Computed values

r2SCAN meta-GGA run on TaMo₃ intermetallic (P4/mmm, tetragonal) finished: mean density of states in a window of roughly ±0.2 eV centred on EF = 0.464 states/eV per atom, Fermi velocity averaged over the Fermi surface = 7.091 10⁵ m/s, isotropically averaged Drude plasma energy = 7.461 eV, ab-plane unscreened plasma frequency = 7.428 eV, unscreened plasma frequency along c = 7.526 eV, ρ0λ averaged over transport directions = 7.848 10⁻¹⁶ Ω m²
RPBE run on AuCd intermetallic (P6₃/mmc, hexagonal), fixed AuSn cell finished: mean density of states in a window of roughly ±0.2 eV centred on EF = 0.276 states/eV per atom, Fermi velocity averaged over the Fermi surface = 10.77 10⁵ m/s
DFT (PBE) run on MoIr₃ intermetallic (P-6m2, hexagonal) finished: mean density of states in a window of roughly ±0.2 eV centred on EF = 0.889 states/eV per atom, Fermi velocity averaged over the Fermi surface = 4.524 10⁵ m/s
DFT-LDA run on Sc₂BC₂ (I4/mmm, tetragonal) finished: mean density of states in a window of roughly ±0.2 eV centred on EF = 0.383 states/eV per atom